Calculated properties

Calculations on Cd3O2Cl2 (P2_1/c, no. 14) with r²SCAN yield an elastic constant (C44) of 26.2 GPa, an elastic constant (C55) of 16.8 GPa, an elastic constant (C66) of 25.7 GPa, an elastic constant (C15) of 1.6 GPa, an elastic constant (C25) of -3.8 GPa and an elastic constant (C35) of 2.7 GPa.

Calculations on LaAg5Al7 (Imm2, no. 44) with r²SCAN yield an elastic constant (C11) of 164 GPa, an elastic constant (C12) of 67.4 GPa, an elastic constant (C13) of 57.0 GPa, an elastic constant (C22) of 174 GPa, an elastic constant (C23) of 54.6 GPa and an elastic constant (C33) of 185 GPa.

Calculations on Ti3InN (C2/m, no. 12) with r²SCAN yield an elastic constant (C11) of 268 GPa, an elastic constant (C12) of 81.1 GPa, an elastic constant (C13) of 72.6 GPa, an elastic constant (C22) of 272 GPa, an elastic constant (C23) of 123 GPa and an elastic constant (C33) of 198 GPa.

Calculations on Na2Si3O7·H2O (P21/c) with r²SCAN yield an elastic constant (C11) of 95.4 GPa, an elastic constant (C12) of 30.2 GPa, an elastic constant (C13) of 21.3 GPa, an elastic constant (C22) of 74.4 GPa, an elastic constant (C23) of 25.1 GPa and an elastic constant (C33) of 65.2 GPa.

With r²SCAN, we obtain for FeCuZn2 (P4/mmm, no. 123) an elastic constant (C11) of 238 GPa, an elastic constant (C12) of 38.6 GPa, an elastic constant (C13) of 119 GPa, an elastic constant (C33) of 164 GPa, an elastic constant (C44) of 84.1 GPa and an elastic constant (C66) of 13.7 GPa.

Calculations on Fe3GaC (R-3m, no. 166) with r²SCAN yield an elastic constant (C11) of 289 GPa, an elastic constant (C12) of 122 GPa, an elastic constant (C13) of 105 GPa, an elastic constant (C33) of 209 GPa, an elastic constant (C44) of 92.0 GPa and an elastic constant (C14) of 31.6 GPa.

Calculations on ErAuAl (Pnma, no. 62) with r²SCAN yield an elastic constant (C11) of 172 GPa, an elastic constant (C12) of 68.3 GPa, an elastic constant (C13) of 70.2 GPa, an elastic constant (C22) of 178 GPa, an elastic constant (C23) of 87.0 GPa and an elastic constant (C33) of 166 GPa.

Calculations on Hf5Te4 (I4/m, no. 87) with r²SCAN yield an elastic constant (C11) of 119 GPa, an elastic constant (C12) of 64.8 GPa, an elastic constant (C13) of 66.4 GPa, an elastic constant (C33) of 116 GPa, an elastic constant (C44) of 54.5 GPa and an elastic constant (C66) of 38.1 GPa.

Calculations on Sc2TeSe2 (Immm, no. 71) with r2SCAN+rVV10 yield an elastic constant (C11) of 101 GPa, an elastic constant (C12) of 24.3 GPa, an elastic constant (C13) of 26.4 GPa, an elastic constant (C22) of 146 GPa, an elastic constant (C23) of 24.2 GPa and an elastic constant (C33) of 63.0 GPa.

With r2SCAN+rVV10, we obtain for Cs4Fe2S5 (P-1) an elastic constant (C45) of 1.6 GPa, an elastic constant (C46) of -4.0 GPa and an elastic constant (C56) of 0.5 GPa.

With r2SCAN+rVV10, we obtain for BaLaTe4 (C2/m) an elastic constant (C44) of 20.8 GPa, an elastic constant (C55) of 24.4 GPa, an elastic constant (C66) of 12.6 GPa, an elastic constant (C15) of 4.7 GPa, an elastic constant (C25) of -5.8 GPa and an elastic constant (C35) of 4.2 GPa.

With r²SCAN, we obtain for ZrFe5Al7 (Imm2, no. 44) an elastic constant (C44) of 70.8 GPa, an elastic constant (C55) of 68.3 GPa and an elastic constant (C66) of 80.5 GPa.

Calculations on Ba2P6O17 (P2_1, no. 4) with r²SCAN yield an elastic constant (C11) of 83.7 GPa, an elastic constant (C12) of 22.3 GPa, an elastic constant (C13) of 15.3 GPa, an elastic constant (C22) of 61.4 GPa, an elastic constant (C23) of 7.5 GPa and an elastic constant (C33) of 71.2 GPa.

With r²SCAN, we obtain for Ca2Rh (Fm-3m) an elastic constant (C11) of 95.6 GPa, an elastic constant (C12) of 16.6 GPa and an elastic constant (C44) of 7.1 GPa.

Calculations on Cr2Rh3Ir4 (C2/m, no. 12) with r²SCAN yield an elastic constant (C11) of 499 GPa, an elastic constant (C12) of 190 GPa, an elastic constant (C13) of 139 GPa, an elastic constant (C22) of 457 GPa, an elastic constant (C23) of 198 GPa and an elastic constant (C33) of 511 GPa.

Calculations on MnInVF6 (C2, no. 5) with r2SCAN+U yield an elastic constant (C46) of -3.6 GPa.